the gas-phase dissociation SiCl(NH2) → Si(NH2) + Cl
functional: ωB97M-V//ωB97X-D3(BJ)
remark: not checked against measurements
D_0: 4.61 eV

gas-phase dissociation GaMe(NEt2) → Ga(NEt2) + CH3
functional: PBE0-D3(BJ)//ωB97X-D3(BJ)
remark: not checked against measurements
D_0: 1.12 eV

gas-phase dissociation BH(OEt) → B(OEt) + H
functional: PBE0-D3(BJ)//ωB97X-D3(BJ)
remark: not checked against measurements
D_0: 2.51 eV

the gas-phase dissociation RhCp(CO)(PH3) → RhCp(CO) + PH3
functional: PBE0-D3(BJ)//ωB97X-D3(BJ)
remark: not checked against measurements; a ground state's spin is unsure
D_0: 2.08 eV

reaction SnBrI(g) → SnI(g) + Br(g)
functional: B2GP-PLYP-D3(BJ)//ωB97X-D3(BJ)
remark: not checked against measurements
D_0: 3.30 eV

gas-phase dissociation Rh(EtCp) → Rh + EtCp
functional: B2GP-PLYP-D3(BJ)//ωB97X-D3(BJ)
remark: not checked against measurements; a ground state's spin is unsure; an atom's spin-orbit lowering may be too small
D_0: 3.18 eV

the gas-phase dissociation Hf(NH2)(NMe2) → Hf(NMe2) + NH2
functional: r2SCAN-D4//ωB97X-D3(BJ)
remark: not checked against measurements
D_0: 4.17 eV

gas-phase SiH2(PH3) fragmentation yielding SiH2 and PH3
functional: r2SCAN-D4//ωB97X-D3(BJ)
remark: not checked against measurements
D_0: 1.25 eV

gas-phase dissociation Mn(MeCp)(CO) → Mn(CO) + MeCp
functional: PBE0-D3(BJ)//ωB97X-D3(BJ)
remark: not checked against measurements; a ligand is only loosely held, with no true bond
D_0: 3.27 eV

gas-phase dissociation Rh(thd)(CO)2 → Rh(thd)(CO) + CO, thd: 2,2,6,6-tetramethyl-3,5-heptanedionato
functional: ωB97M-V//ωB97X-D3(BJ)
remark: not checked against measurements
D_0: 2.03 eV

gas-phase dissociation SnCl2(OiPr) → SnCl(OiPr) + Cl
functional: PBE0-D3(BJ)//ωB97X-D3(BJ)
remark: not checked against measurements
D_0: 1.90 eV

gas-phase dissociation BCl(NEt2) → B(NEt2) + Cl
functional: CCSD(T)//ωB97X-D3(BJ)
remark: not checked against measurements
D_0: 3.65 eV

gas-phase dissociation AlMe(OiPr) → AlMe + OiPr
functional: CCSD(T)//ωB97X-D3(BJ)
remark: not checked against measurements
D_0: 3.46 eV

the gas-phase dissociation CH3CF=CH2 → CH3CFCH + H, parent molecule: 2-fluoropropene
functional: CCSD(T)//ωB97X-D3(BJ)
remark: not checked against measurements
D_0: 4.90 eV

gas-phase dissociation SiMe2(NEtMe) → SiMe2 + NEtMe
functional: CCSD(T)//ωB97X-D3(BJ)
remark: not checked against measurements
D_0: 2.89 eV

reaction SbClBr2(g) → SbClBr(g) + Br(g)
functional: r2SCAN-D4//ωB97X-D3(BJ)
remark: not checked against measurements
D_0: 2.82 eV

gas-phase dissociation ReO(NMe2) → Re(NMe2) + O
functional: r2SCAN-D4//ωB97X-D3(BJ)
remark: not checked against measurements
D_0: 7.41 eV

reaction InH2(OH2)(g) → InH(OH2)(g) + H(g)
functional: CCSD(T)//ωB97X-D3(BJ)
remark: not checked against measurements
D_0: 1.46 eV

reaction VBr2(g) → VBr(g) + Br(g)
functional: B2GP-PLYP-D3(BJ)//ωB97X-D3(BJ)
remark: not checked against measurements
D_0: 4.15 eV

gas-phase dissociation CH2NHMe → NHMe + CH2, parent molecule: methylaminomethyl radical
functional: PBE0-D3(BJ)//ωB97X-D3(BJ)
remark: not checked against measurements
D_0: 4.22 eV

the gas-phase dissociation SiF2ClI → SiF2Cl + I
functional: B2GP-PLYP-D3(BJ)//ωB97X-D3(BJ)
remark: not checked against measurements
D_0: 3.26 eV

reaction MoCl2(CO)2(g) → MoCl(CO)2(g) + Cl(g)
functional: r2SCAN-D4//ωB97X-D3(BJ)
remark: not checked against measurements; a ground state's spin is unsure
D_0: 4.20 eV

the gas-phase dissociation BCl(NEtMe) → B(NEtMe) + Cl
functional: B2GP-PLYP-D3(BJ)//ωB97X-D3(BJ)
remark: not checked against measurements
D_0: 3.79 eV

the gas-phase dissociation nPrCHO → CH2CH2CHO + CH3, parent molecule: butanal
functional: PBE0-D3(BJ)//ωB97X-D3(BJ)
remark: not checked against measurements
D_0: 3.67 eV